DFT results

| Formula | Symmetry | Case | Method | Result |
|---|---|---|---|---|
| rhombohedral TaVC2 | R-3m, rhombohedral | molybdenum replacing tantalum, site fraction 1/7 | DFT (PBEsol) | density of states within about 0.4 eV of the Fermi level 0.416 states/eV per atom |
| SbNbS4 | P-6m2 | - | rev-vdW-DF2 | density of states within about 0.4 eV of the Fermi level 0.549 states/eV per atom |
| tetragonal ThCr2Si2 | I4/mmm, tetragonal | tantalum replacing thorium, site fraction 1/5 | DFT (r2SCAN) | density of states within about 0.4 eV of the Fermi level 0.554 states/eV per atom; net spin moment of the cell 0.000 μB; largest spin moment on one atom 2.689 μB |
| tetragonal ScZrCu2 | P4/mmm, tetragonal | neutral scandium-on-copper antisite defect, 32-atom host supercell | DFT (PBEsol) | density of states within about 0.4 eV of the Fermi level 1.069 states/eV per atom |
| tetragonal NiZnAl4 | I422, tetragonal | copper replacing nickel, site fraction 1/4 | DFT (PBEsol) | density of states within about 0.4 eV of the Fermi level 0.354 states/eV per atom |
| cubic Sn5C3 | P-43m, cubic | silicon replacing carbon, 16.7% Si doping | DFT (r2SCAN) | density of states within about 0.4 eV of the Fermi level 0.247 states/eV per atom |
| bcc K | - | rubidium at a substitutional site, site fraction 1/32 | DFT (PBE) | density of states within about 0.4 eV of the Fermi level 0.789 states/eV per atom |
| orthorhombic TiTaCo2Si2 | Pmn2_1, orthorhombic | - | rSCAN | density of states within about 0.4 eV of the Fermi level 0.588 states/eV per atom |
| Li2Ga | Cmcm | Ge substituting for Ga, 1 in 12 | vdW-DF2 | density of states within about 0.4 eV of the Fermi level 0.226 states/eV per atom |
| rhombohedral Al2NP | R-3m, rhombohedral | neutral missing aluminum atom, 28-atom host supercell | DFT (PBEsol) | density of states within about 0.4 eV of the Fermi level 0.157 states/eV per atom |
| tetragonal Ru2Al3 | I4/mmm, tetragonal | neutral missing aluminum atom (next to 6 Al and 8 Ru), 45-atom host supercell | DFT (PBEsol) | density of states within about 0.4 eV of the Fermi level 0.408 states/eV per atom |
| rutile VO2 | - | - | DFT (PBE) | density of states within about 0.4 eV of the Fermi level 0.545 states/eV per atom; spin polarisation near the Fermi level 85.40 %; largest spin moment on one atom 1.051 μB |